Simulation summary

amorphous In-Ga oxide (In:Ga = 1:5), O atom (bonded to 1 In and 2 Ga; 2.52 Å from the defect) at an O vacancy holding one H (charge -1; as H on metal; the missing O was bonded to 1 In and 2 Ga; nearest metals Ga at 1.3 Å, Ga at 1.8 Å, In at 2.4 Å, Ga at 3.1 Å and Ga at 3.6 Å) | r²SCAN (remark: such values missed their lab check; a learned potential made the glass; the structure isn't a minimum in HSE06; it may ionize in a larger cell; metals trap two of the electrons, and in HSE06 such forms are almost never as stable as charge +1) | ¹⁷O quadrupole coupling C_Q (eQV_zz/h): 4.10 MHz | EFG tensor asymmetry: 0.54
non-crystalline In–Ga–Zn oxide with [In]:[Ga]:[Zn] = 4:1:1, O atom (neighbours Zn at 1.94 Å (which has 3 O), In at 2.14 Å (6 O), In at 2.14 Å (6 O); 2.99 Å from the defect) at an O vacancy with one H 2.9 Å away (charge -1; as H on metal; the missing O was bonded to 3 In and 1 Zn; the metals nearest to the vacant site are In at 1.9 Å, In at 2.1 Å, Zn at 2.2 Å, In at 2.2 Å and In at 3.6 Å) | r²SCAN (remark: such values missed their lab check; a learned potential made the glass; it may ionize in a larger cell; metals trap two of the electrons, and in HSE06 such forms are almost never as stable as charge +1) | ¹⁷O quadrupole coupling C_Q (eQV_zz/h): 3.02 MHz | EFG tensor asymmetry: 0.70
non-crystalline In–Ga–Zn oxide with [In]:[Ga]:[Zn] = 3:2:1, O atom (bonded to 1 In and 2 Ga at 1.78 to 2.09 Å), quenched structure 8, no defects | r²SCAN (remark: such values missed their lab check; a learned potential made the glass) | ¹⁷O quadrupole coupling C_Q (eQV_zz/h): 5.03 MHz | EFG tensor asymmetry: 0.63
non-crystalline In–Ga–Zn oxide with [In]:[Ga]:[Zn] = 1:2:1, O atom (bonded to 2 In, 1 Ga and 1 Zn; 2.76 Å from the defect) at an O vacancy holding two H (charge 0; as two H on metals; the missing O was bonded to 1 In, 1 Ga and 1 Zn; nearest metals Zn at 1.8 Å, Ga at 2.1 Å, In at 2.6 Å, Ga at 3.1 Å and Ga at 3.2 Å) | r²SCAN (remark: such values missed their lab check; a learned potential made the glass) | ¹⁷O quadrupole coupling C_Q (eQV_zz/h): 4.57 MHz | EFG tensor asymmetry: 0.18
amorphous In2O3, O atom (bonded to 4 In; 3.35 Å from the defect) at interstitial H (charge -1; as a hydroxyl; nearest metals In at 2.5 Å, In at 2.6 Å, In at 2.8 Å, In at 2.8 Å and In at 3.0 Å) | LAK on r²SCAN geometries (remark: such values missed their lab check; a learned potential made the glass; it may ionize in a larger cell; metals trap two of the electrons, and in HSE06 such forms are almost never as stable as charge +1; includes a lasting rearrangement of the glass) | ¹⁷O quadrupole coupling C_Q (eQV_zz/h): -2.62 MHz
non-crystalline In–Ga–Zn oxide with [In]:[Ga]:[Zn] = 2:1:2, O atom (bonded to 1 In, 1 Ga and 1 Zn at 1.85 to 2.07 Å), quenched structure 6, no defects | HSE06 on r²SCAN geometries (remark: such values missed their lab check; a learned potential made the glass) | ¹⁷O quadrupole coupling C_Q (eQV_zz/h): 5.40 MHz
amorphous In-Zn-O with In:Zn = 1:1, O atom (bonded to 4 In at 2.06 to 2.51 Å), quenched structure 5, no defects | r²SCAN (remark: such values missed their lab check; a learned potential made the glass) | ¹⁷O quadrupole coupling C_Q (eQV_zz/h): -2.42 MHz | EFG tensor asymmetry: 0.59
amorphous In-Ga-Zn oxide (In:Ga:Zn = 2:1:3), O atom (bonded to 1 In, 1 Ga and 2 Zn at 1.86 to 2.18 Å), defect-free, quenched sample 7 | r²SCAN (remark: such values missed their lab check; a learned potential made the glass) | ¹⁷O quadrupole coupling C_Q (eQV_zz/h): 2.72 MHz | EFG tensor asymmetry: 0.36
amorphous In-Zn oxide (In:Zn = 2:1), O atom (bonded to 4 In; 3.53 Å from the defect) at an O vacancy holding one H (charge -1; as H on metal; the missing O was bonded to 4 In; nearest metals In at 1.7 Å, In at 2.4 Å, In at 2.5 Å, In at 2.5 Å and Zn at 2.8 Å) | HSE06 on r²SCAN geometries (remark: such values missed their lab check; a learned potential made the glass; it may ionize in a larger cell; metals trap two of the electrons, and in HSE06 such forms are almost never as stable as charge +1; includes a lasting rearrangement of the glass; the sign means little, as η is near 1) | ¹⁷O quadrupole coupling C_Q (eQV_zz/h): 2.83 MHz
amorphous In-Ga-O with In:Ga = 1:1, O atom (bonded to 2 In and 2 Ga at 1.89 to 2.29 Å) (the lower in coupling of 2 such), quenched structure 8, no defects | r²SCAN (remark: such values missed their lab check; a learned potential made the glass) | ¹⁷O quadrupole coupling C_Q (eQV_zz/h): -2.44 MHz | EFG tensor asymmetry: 0.52
amorphous In-Ga-O with In:Ga = 2:1, O atom (bonded to 2 In and 1 Ga at 1.87 to 2.15 Å), quenched structure 3, no defects | HSE06 on r²SCAN geometries (remark: such values missed their lab check; a learned potential made the glass) | ¹⁷O quadrupole coupling C_Q (eQV_zz/h): 4.97 MHz
non-crystalline In–Ga–Zn oxide with [In]:[Ga]:[Zn] = 1:4:1, O atom (bonded to 2 Ga and 1 Zn; 3.09 Å from the defect) at interstitial H (charge -1; as H on metal; nearest metals Ga at 1.6 Å, Zn at 1.8 Å, Ga at 2.8 Å, Ga at 2.9 Å and Ga at 3.0 Å) | HSE06 on r²SCAN geometries (remark: such values missed their lab check; a learned potential made the glass; usually not the lowest form at this charge) | ¹⁷O quadrupole coupling C_Q (eQV_zz/h): 5.75 MHz
amorphous Ga-Zn-O with Ga:Zn = 5:1, O atom (bonded to 2 Ga and 1 Zn; 3.70 Å from the defect) at interstitial H (charge -1; as a hydroxyl; nearest metals Ga at 2.4 Å, Zn at 2.5 Å, Zn at 2.5 Å, Ga at 2.6 Å and Ga at 2.7 Å) | r²SCAN (remark: such values missed their lab check; a learned potential made the glass; metals trap two of the electrons; includes a lasting rearrangement of the glass) | ¹⁷O quadrupole coupling C_Q (eQV_zz/h): 5.10 MHz | EFG tensor asymmetry: 0.51
amorphous In-Zn-O with In:Zn = 1:2, O atom (bonded to 1 In and 2 Zn; 2.85 Å from the defect) at interstitial H (charge -1; as H on metal; nearest metals Zn at 1.6 Å, In at 1.8 Å, Zn at 2.3 Å, Zn at 3.3 Å and In at 3.4 Å) | r²SCAN (remark: such values missed their lab check; a learned potential made the glass; usually not the lowest form at this charge) | ¹⁷O quadrupole coupling C_Q (eQV_zz/h): 3.64 MHz | EFG tensor asymmetry: 0.35
amorphous Ga2O3, O atom (bonded to 3 Ga at 1.80 to 2.10 Å), defect-free, quenched sample 6 | r²SCAN (remark: such values missed their lab check; a learned potential made the glass) | ¹⁷O quadrupole coupling C_Q (eQV_zz/h): 4.95 MHz | EFG tensor asymmetry: 0.69
amorphous In-Ga-Zn oxide (In:Ga:Zn = 5:1:6), O atom (bonded to 2 In, 1 Ga and 1 Zn; 3.44 Å from the defect) at interstitial H (charge -1; as a hydroxyl; nearest metals Zn at 2.4 Å, Zn at 2.4 Å, Zn at 2.4 Å, Ga at 2.6 Å and In at 2.7 Å) | HSE06 on r²SCAN geometries (remark: such values missed their lab check; a learned potential made the glass; it may ionize in a larger cell; metals trap two of the electrons, and in HSE06 such forms are almost never as stable as charge +1; includes a lasting rearrangement of the glass; the sign means little, as η is near 1) | ¹⁷O quadrupole coupling C_Q (eQV_zz/h): -1.89 MHz
amorphous Ga-Zn-O with Ga:Zn = 2:1, O atom (bonded to 2 Ga and 1 Zn; 2.76 Å from the defect) (the lower in coupling of 2 such) at an O vacancy with one H 3.6 Å away (charge -1; as H on metal; the missing O was bonded to 2 Ga and 1 Zn; the metals nearest to the vacant site are Ga at 1.5 Å, Ga at 1.6 Å, Zn at 2.1 Å, Ga at 3.2 Å and Ga at 3.2 Å) | HSE06 on r²SCAN geometries (remark: such values missed their lab check; a learned potential made the glass; metals trap two of the electrons; includes a lasting rearrangement of the glass) | ¹⁷O quadrupole coupling C_Q (eQV_zz/h): 5.39 MHz
amorphous In-Zn-O with In:Zn = 5:1, O atom (bonded to 4 In; 3.91 Å from the defect) at an O vacancy (charge +2; the missing O was bonded to 3 In and 1 Zn; nearest metals Zn at 2.1 Å, In at 2.4 Å, In at 2.5 Å, In at 2.6 Å and In at 3.1 Å) | r²SCAN (remark: such values missed their lab check; a learned potential made the glass; the sign means little, as η is near 1) | ¹⁷O quadrupole coupling C_Q (eQV_zz/h): 1.16 MHz | EFG tensor asymmetry: 0.96
non-crystalline In–Ga–Zn oxide with [In]:[Ga]:[Zn] = 1:1:2, O atom (bonded to 2 In and 1 Ga at 1.84 to 2.13 Å), quenched structure 7, no defects | HSE06 on r²SCAN geometries (remark: such values missed their lab check; a learned potential made the glass) | ¹⁷O quadrupole coupling C_Q (eQV_zz/h): 5.43 MHz
non-crystalline In–Ga–Zn oxide with [In]:[Ga]:[Zn] = 3:1:1, O atom (bonded to 3 In; 3.59 Å from the defect) at an O vacancy holding one H (charge +1; as H on metal; the missing O was bonded to 2 In, 1 Ga and 1 Zn; nearest metals Ga at 1.8 Å, Zn at 2.3 Å, In at 2.6 Å, In at 2.9 Å and In at 3.1 Å) | r²SCAN (remark: such values missed their lab check; a learned potential made the glass) | ¹⁷O quadrupole coupling C_Q (eQV_zz/h): 4.23 MHz | EFG tensor asymmetry: 0.77
amorphous Ga-Zn-O with Ga:Zn = 1:1, O atom (bonded to 2 Ga and 1 Zn; 3.28 Å from the defect) (the lower in coupling of 2 such) at an O vacancy (charge +2; the missing O was bonded to 2 Ga and 1 Zn; nearest metals Ga at 2.0 Å, Ga at 2.4 Å, Zn at 2.7 Å, Ga at 3.5 Å and Ga at 3.7 Å) | HSE06 on r²SCAN geometries (remark: such values missed their lab check; a learned potential made the glass) | ¹⁷O quadrupole coupling C_Q (eQV_zz/h): 4.64 MHz
amorphous In-Zn-O with In:Zn = 1:5, O atom (bonded to 4 Zn; 2.94 Å from the defect) at an O vacancy holding two H (charge +2; as one H on metal and a hydroxyl; the missing O was bonded to 2 In and 2 Zn; nearest metals Zn at 1.9 Å, Zn at 1.9 Å, In at 2.6 Å, In at 2.9 Å and Zn at 3.3 Å) | HSE06 on r²SCAN geometries (remark: such values missed their lab check; a learned potential made the glass) | ¹⁷O quadrupole coupling C_Q (eQV_zz/h): -2.35 MHz
non-crystalline In–Ga–Zn oxide with [In]:[Ga]:[Zn] = 2:1:1, O atom (bonded to 2 In, 1 Ga and 1 Zn; 3.98 Å from the defect) at an O vacancy holding one H (charge +1; as H on metal; the missing O was bonded to 1 In and 2 Ga; nearest metals Ga at 1.7 Å, Ga at 2.2 Å, In at 2.3 Å, In at 3.0 Å and Zn at 3.4 Å) | r²SCAN (remark: such values missed their lab check; a learned potential made the glass) | ¹⁷O quadrupole coupling C_Q (eQV_zz/h): -3.52 MHz | EFG tensor asymmetry: 0.58
non-crystalline In–Ga–Zn oxide with [In]:[Ga]:[Zn] = 2:3:1, O atom (bonded to 2 In, 1 Ga and 1 Zn; 3.53 Å from the defect) at an O vacancy with one H 2.1 Å away (charge -1; as H on metal; the missing O was bonded to 1 In and 2 Ga; the metals nearest to the vacant site are Ga at 1.6 Å, Ga at 1.6 Å, In at 2.3 Å, Ga at 3.5 Å and Ga at 3.8 Å) | r²SCAN (remark: such values missed their lab check; a learned potential made the glass; metals trap two of the electrons, and in HSE06 such forms are almost never as stable as charge +1) | ¹⁷O quadrupole coupling C_Q (eQV_zz/h): -2.37 MHz | EFG tensor asymmetry: 0.26
non-crystalline In–Ga–Zn oxide with [In]:[Ga]:[Zn] = 1:1:4, O atom (bonded to 1 In, 2 Ga and 1 Zn; 2.83 Å from the defect) at an O vacancy holding one H (charge -1; as H on metal; the missing O was bonded to 1 In and 2 Zn; nearest metals Zn at 1.6 Å, Zn at 1.8 Å, In at 1.8 Å, In at 2.8 Å and Zn at 2.8 Å) | r²SCAN (remark: such values missed their lab check; a learned potential made the glass; metals trap two of the electrons, and in HSE06 such forms are almost never as stable as charge +1) | ¹⁷O quadrupole coupling C_Q (eQV_zz/h): 3.60 MHz | EFG tensor asymmetry: 0.40
non-crystalline In–Ga–Zn oxide with [In]:[Ga]:[Zn] = 1:3:2, O atom (bonded to 2 In and 2 Zn at 1.94 to 2.23 Å), quenched structure 8, no defects | r²SCAN (remark: such values missed their lab check; a learned potential made the glass) | ¹⁷O quadrupole coupling C_Q (eQV_zz/h): -1.64 MHz | EFG tensor asymmetry: 0.54
non-crystalline In–Ga–Zn oxide with [In]:[Ga]:[Zn] = 10:1:1, O atom (bonded to 3 In; to 4 In without the defect; 1.80 Å from the defect) at interstitial H (charge -1; as a hydroxyl; nearest metals In at 2.6 Å, In at 2.6 Å, In at 2.8 Å, In at 2.9 Å and Zn at 2.9 Å) | HSE06 on r²SCAN geometries (remark: such values missed their lab check; a learned potential made the glass; metals trap two of the electrons, and in HSE06 such forms are almost never as stable as charge +1; includes a lasting rearrangement of the glass) | ¹⁷O quadrupole coupling C_Q (eQV_zz/h): 3.33 MHz
amorphous In-Zn-O with In:Zn = 1:3, O atom (bonded to 3 In; 2.75 Å from the defect) at interstitial H (charge +1; as a hydroxyl; nearest metals Zn at 2.3 Å, In at 2.5 Å, In at 2.5 Å, In at 2.7 Å and In at 2.8 Å) | r²SCAN (remark: such values missed their lab check; a learned potential made the glass) | ¹⁷O quadrupole coupling C_Q (eQV_zz/h): 4.72 MHz | EFG tensor asymmetry: 0.80
amorphous Ga-Zn-O with Ga:Zn = 1:5, O atom (bonded to 4 Zn at 1.93 to 2.05 Å), quenched structure 5, no defects | r²SCAN (remark: such values missed their lab check; a learned potential made the glass) | ¹⁷O quadrupole coupling C_Q (eQV_zz/h): 2.79 MHz | EFG tensor asymmetry: 0.77
a-InGaZnO4 cooled at a rate of 270 × 10¹² K/s, O atom (neighbours Ga at 1.92 Å (which has 4 O), Zn at 2.16 Å (4 O), In at 2.16 Å (6 O), In at 2.23 Å (5 O); 1.53 Å from the defect) at an O vacancy (charge +2; the missing O was bonded to 1 In and 2 Ga; nearest metals Ga at 2.0 Å, In at 2.1 Å, In at 2.8 Å, Ga at 3.0 Å and Ga at 3.1 Å) | r²SCAN (remark: such values missed their lab check; a learned potential made the glass) | ¹⁷O quadrupole coupling C_Q (eQV_zz/h): 1.76 MHz | EFG tensor asymmetry: 0.20
amorphous In-Ga oxide (In:Ga = 1:2), O atom (bonded to 2 In and 1 Ga; 1.82 Å from the defect) at interstitial H (charge -1; as a hydroxyl; nearest metals Ga at 2.4 Å, Ga at 2.4 Å, Ga at 2.5 Å, In at 2.6 Å and Ga at 3.1 Å) | r²SCAN (remark: such values missed their lab check; a learned potential made the glass; metals trap two of the electrons, and in HSE06 such forms are almost never as stable as charge +1; includes a lasting rearrangement of the glass) | ¹⁷O quadrupole coupling C_Q (eQV_zz/h): 4.24 MHz | EFG tensor asymmetry: 0.56
amorphous In-Ga-O with In:Ga = 3:1, O atom (bonded to 2 In and 1 Ga; 3.40 Å from the defect) at an O vacancy (charge +2; the missing O was bonded to 2 In and 1 Ga; nearest metals Ga at 2.0 Å, In at 2.5 Å, In at 3.0 Å, In at 3.2 Å and Ga at 3.4 Å) | HSE06 on r²SCAN geometries (remark: such values missed their lab check; a learned potential made the glass; includes a lasting rearrangement of the glass) | ¹⁷O quadrupole coupling C_Q (eQV_zz/h): 5.80 MHz